DFT results

[PBEsol ΔSCF on r2SCAN+rVV10 geometries] adsorbate-free Mo (110) facet, C atom (bonded to 4 C; one of 2 alike) of intact adsorbed 2,2,6,6-tetramethyl-3,5-heptanedione (enol), adsorbate coverage of 0.65 per nm² (remark: its lab check passed, but had no case like this): C 1s core-level binding energy (CLBE, Fermi-level reference, aligned to one measured peak) = 285.54 eV
[harmonic transition-state theory on r2SCAN+rVV10//rev-vdW-DF2] elementary step CH3CHCH2NCH3* → CH3CHCHNCH3* + H* on the Al/Cu-terminated θ-CuAl2(101) surface (remark: the same calculation in rev-vdW-DF2 missed its lab check on barriers): log₁₀(k_−1/s⁻¹), reverse step, per site with θ = 1 for each reacting adsorbate, T = 300 °C = 2.0
[DFT-HSE06] arsenic vacancy with 2 added hydrogen atoms near the interface of Al2O3 on As-terminated GaAs(001), top interface Al2O3/GaAs(001) with As termination, no. 1, 0.7 Å on the GaAs side (remark: one site in one model; includes a wider rearrangement of the stack; the defect moves or rebonds away from this site; not checked against measurements): binding energy of 2 H relative to free atoms (positive = bound), in charge state -1 before and after = 5.56 eV, E_b(2 H), free-atom reference, positive if bound, E_F = E_VBM + E_g/2 of GaAs = 5.56 eV, dissociation energy into 2 free H atoms, Fermi level at the CBM of GaAs = 5.56 eV
[RPA@PBEsol//r2SCAN+rVV10] AlN(10-10) with one NH2 on each top Al and one H on each top N, after 6.5 NH2 per nm² are replaced by Br, reaction NH2(surface) + HBr(g) → Br(surface) + NH3(g), 0.93 nm² surface cell (remark: not checked against measurements): average reaction energy from zero to this coverage = -0.64 eV
[rev-vdW-DF2] reaction SiH2Cl2* → SiH2Cl* + Cl* on Si-terminated IrSi(011) (axes b < a < c) precovered with 8.9 Cl per nm², surface cell area 1.57 nm² (remark: this method missed its lab check on clean surfaces' barriers; the layer rearranges into a higher form than its reference, and a lower one may exist): transition-state energy relative to the adsorbed reactant = 0.75 eV, E_a,rev (from separately adsorbed products) = 0.81 eV, apparent activation barrier, referenced to the gas-phase reactant = 0.43 eV
[r2SCAN on HSE06 geometries] β-Ga2O3 (C2/m), gallium-site cadmium (Cd_Ga), charge +1, spin 1, on the Ga site with 6 O at a mean 2.00 Å, about Cs symmetry, nucleus: O with 2 Ga at 1.88 to 2.01 Å and 1 Cd at 2.17 Å, with the most spin, mean of 2 alike (remark: in a test radical the isotropic part was over 25% off the all-electron value): isotropic hyperfine parameter a for ¹⁷O = -24.9 MHz, anisotropic part b of the ¹⁷O hyperfine interaction (A∥ = a_iso + 2b) = -31.4 MHz
[PBEsol on HSE06 geometries] HfO2/SiO2 on strained Si0.5Ge0.5(001) with the in-plane lattice constant of Si, Si dangling bond (backed by one Ge, one O and one Si) with P in place of the Si (charge 0; 0.5 Å into the Si0.5Ge0.5 from the Si0.5Ge0.5/SiO2 interface at the channel's upper face; nearest its centre are P at 0.0 Å, O at 1.7 Å and Si at 2.3 Å) in a stack (remark: atoms' shifts narrowly missed their lab check; one small model of the interface; the alloy is an ordered stand-in): defect-induced Si 2p BE shift without final-state effects (mean of 2 atoms 3.9 Å from the defect center, higher signed value of the 2 site types there) = 0.04 eV
[r2SCAN+rVV10] Q³ α-cristobalite SiO2(101) surface (4.9 SiOH nm⁻²), band of the bend of CH bonded to two C and Hf (mixed with the C-C stretch of CH bonded to two C and Hf; the 4th highest in wavenumber of 6 such; 2 modes per cell) at the reacting site before the step O-Hf(C5H5)(NMe2)(OH)* + H2O → O-Hf(C5H5)(OH)2* + HNMe2 (earlier: HfCp(NMe2)3 binds at O-H and loses NMe2 as HNMe2, then H2O replaces the grafted group's NMe2 with OH, releasing HNMe2), cell area 1.6 nm²: assigned motion's contribution to the vibrational band = 54 %
[PBEsol ΔSCF on r2SCAN+rVV10 geometries] bare m-HfO2(-111) surface, surface Hf atom (bonded to 6 O, and to Cl of the adsorbate; 1.4 Å below the adsorbate-free surface's top heavy atom; Hf-O 2.07 to 2.13 Å, Hf-adsorbate Cl 2.93 Å; one of 2 alike) beside the adsorbed product of the step SiCl3* → SiCl2* + Cl* (earlier: Si2Cl6 dissociates at its bond to SiCl3; SiCl3 = trichlorosilyl), adsorbate coverage of 0.76 per nm² (remark: its lab check passed, but had no case like this; its calibration, in a metal, may not carry over; the product may have lower forms; less sure for a transition metal in a compound): Hf 4f7/2 binding energy (referenced to the vacuum level of the adsorbate-free surface, calibrated to one measured line) = 21.31 eV
[rev-vdW-DF2] bare Co(0001), band of the symmetric Co-Cl stretch of Cl bonded to three Co (mixed with the motion of the slab's own bonds; Mo-Cl stretch of Cl bonded to two Co and Mo; one mode per cell) at the reacting site after the step MoCl5 → MoCl4* + Cl*, 0.8 nm² cell (remark: not checked against measurements; the product may have lower forms): infrared intensity per cell for polarization perpendicular to the surface = 1.1 km/mol
[ωB97X-D3(BJ)] TS of the ligand exchange Ti(CH3)Cl3(g) + SiH2Cl2(g) → TiHCl3(g) + SiHCl2CH3(g), along the singlet reaction coordinate: Ti-C distance (breaking bond) = 2.30 Å, Mayer bond order of the scissile titanium–carbon bond = 0.57, Si-H distance (breaking bond) = 1.57 Å, Mayer bond order of the scissile silicon–hydrogen bond = 0.55, length of the developing titanium–hydrogen bond = 1.83 Å, MBO of the forming Ti–H bond = 0.36
[LAK on r2SCAN geometries] In-Ga-Zn oxide (amorphous, 2:3:1 metal atomic ratio), O atom (bonded to 1 In and 2 Ga; 3.22 Å from the defect) at an O vacancy (charge +2; the missing O was bonded to 2 In and 2 Ga; nearest metals Ga at 2.1 Å, In at 2.3 Å, Ga at 2.4 Å, In at 2.7 Å and Ga at 3.3 Å) (remark: such values missed their lab check; a learned potential made the glass): electric quadrupole coupling constant C_Q of the O-17 nucleus = 4.97 MHz
[HISS] As dangling bond (backed by one Al, one Ga and one In) with added S near the interface of Al2O3 on As-terminated In0.5Ga0.5As(001), in the In0.5Ga0.5As layer, 0.8 Å from its lower arsenic-terminated (001) boundary with Al2O3 (interface 2) (remark: one site in one model; one charge is only metastable; a lower structure may be missing; the passivant also bonds to other atoms; the same calculation in HSE06 missed its lab check): defect transition level (+1/0) above E_V of In0.5Ga0.5As = -0.16 eV
[rev-vdW-DF2] Si(111), with one OH on each top Si atom, ordered monolayer of the aminosilane C8H21NSi (O-H* + R-SiMe2(NMe2) → O-SiMe2R* + HNMe2, R = butyl), 2.23 molecules per nm², 2 per cell (remark: this kind of calculation missed its lab check): monolayer thickness d between the uppermost atoms of the uncoated substrate and of the molecules, neglecting H = 5.5 Å
[HSE06 on r2SCAN geometries] amorphous Ga-Zn-O with Ga:Zn = 1:2, Zn atom (bonded to 3 O; to 4 O without the defect; 1.58 Å from the defect) at an O vacancy (charge 0; the missing O was bonded to 1 Ga and 2 Zn; nearest metals Zn at 1.6 Å, Zn at 1.6 Å, Ga at 1.6 Å, Zn at 3.3 Å and Zn at 3.4 Å) (remark: such values missed their lab check; a learned potential made the glass): ⁶⁷Zn quadrupolar coupling constant C_Q = -15.8 MHz
[ωB97M-V/C-PCM//B3LYP-D4] aqueous oxidation of the Si-B bond of SiH2(OH)-BH3⁻ (a cluster model of boron-doped silicon) by H2SO5, 3 more explicit waters, c(etchant) = 1 mol/L, etchant preassembled, oxidation in multiple steps (remark: this method missed its lab check): ΔG of the reactant complex vs. separated reactants (25 °C) = -4.1 kJ/mol, free energy ΔG at 25 °C of the first activated complex, for transfer of H, taking the separated reactants as zero = 52.3 kJ/mol, Gibbs free energy of the first intermediate (bond intact) relative to the separated reactants at 25 °C = -32.9 kJ/mol, free energy of the second transition state (Si–O bond formation and hydrogen transfer) with respect to the isolated reactants at 25 °C = -14.7 kJ/mol, Gibbs energy ΔG of the 2nd intermediate (addition complex) relative to the infinitely separated reactants at 25 °C = -13.0 kJ/mol, G_rel of the 3rd intermediate (adduct, T = 25 °C, zero at isolated reactants) = -21.2 kJ/mol
[RPBE//rev-vdW-DF2] OH adlayer on Al-terminated NiAl(100), surface cell area 1.0 nm² (remark: not checked against measurements): mean energy of formation per adsorbate from H2O(g) and H2(g) at 1.0 per nm² = -1.51 eV, mean energy of formation per adsorbate from H2O(g) and H2(g) at 4.0 per nm² = -1.50 eV, mean energy of formation per adsorbate from H2O(g) and H2(g) at 6.0 per nm² = -1.48 eV, mean energy of formation per adsorbate from H2O(g) and H2(g) at 8.0 per nm² = -1.39 eV, mean energy of formation per adsorbate from H2O(g) and H2(g) at 10.0 per nm² = -1.36 eV, mean energy of formation per adsorbate from H2O(g) and H2(g) at 12.1 per nm² = -1.33 eV
[harmonic transition-state theory on RPBE//rev-vdW-DF2] CH4* → CH3* + H* on Ru(10-15) at a CH3 precoverage of 7.4 nm⁻², surface cell area 1.35 nm² (remark: the reactant is unbound in this method, so this means little): log10(k_1/s⁻¹), forward step, T = 200 °C = -4.3, log10(k_1/s⁻¹), forward step, T = 300 °C = -1.7, log10(k_1/s⁻¹), forward step, T = 400 °C = 0.2
[PBE0-D3(BJ)//ωB97X-D3(BJ)] precursor complex in the gas-phase ligand metathesis of TiH3Cl with SiH4 giving TiH4 and SiH3Cl, multiplicity: singlet (remark: not checked against measurements): ΔH_298 with respect to the isolated reactants = -45.6 kJ/mol
[r2SCAN+rVV10//rev-vdW-DF2] reaction chd* → cyclo[CH2CHCHCHCHCH]* + H* on Rh(111) precovered with 1.9 acac per nm², 1.57 nm² cell, acac: acetylacetonate, chd: 1,3-cyclohexadiene (remark: the same calculation in rev-vdW-DF2 missed its lab check on clean surfaces' barriers; the slab's lower magnetic state isn't used): transition-state energy relative to the adsorbed reactant = 0.15 eV
[PBE0-D3(BJ) on r2SCAN+rVV10 geometries] amorphous GeSe2 network, reaction Se-Se + HBr → Se-Br + H-Se of one molecule with one Se-Se bond, chosen typical bond 2.35 Å, attacked Se 1×Se + 1×Ge, leaving Se 1×Se + 1×Ge at 91° to the bond (remark: a learned potential made the glass): calculated E_g(Γ) before the molecule arrives = 2.03 eV, calculated Γ-point electronic gap of the cell in the initial state (molecule in place, not yet reacted) = 2.03 eV, calculated E_g(Γ) at the transition state = 1.95 eV, calculated product-state energy gap of the cell at the Gamma point = 2.07 eV
[r2SCAN+rVV10//rev-vdW-DF2] solid Sc(C5HMe4)3 (C5HMe4 has SMILES Cc1c(C)c(C)[cH-]c1C), hypothetical molecular crystal, R-3, primitive cell containing 2 f.u., structure prototype: the Lu analog (remark: the same calculation in rev-vdW-DF2 missed its lab check on differences between like compounds): electronic sublimation energy (no vibrational corrections) = 158.7 kJ/mol, molar sublimation enthalpy Δ_subH_m(298 K) = 153.5 kJ/mol
[transition-state theory on RPBE with r2SCAN+rVV10's prefactor] a single Zn adatom on Ta(100) (remark: the same calculation in r2SCAN+rVV10 missed its lab check on barriers): single-path hopping rate in the most favourable direction at 25 °C = 280000 s⁻¹, single-path hopping rate in the most favourable direction at 100 °C = 8.1e+06 s⁻¹, single-path hopping rate in the most favourable direction at 250 °C = 3.8e+08 s⁻¹, single-path hopping rate in the most favourable direction at 400 °C = 3.2e+09 s⁻¹
[PBE0-D3(BJ)/SMD//B3LYP-D4 with 12 explicit outer waters] reaction [Ba(H2O)9]²⁺ + C3H2O4²⁻ ⇌ [Ba(C3H2O4)(H2O)6] + 3 H2O in aqueous solution, ligand, in any protonation state: malonate (remark: the same calculation in ωB97M-V/SMD missed its lab check; the method's mean absolute error on like measurements is 3.3 log units): log K for binding at 25 °C = 2.9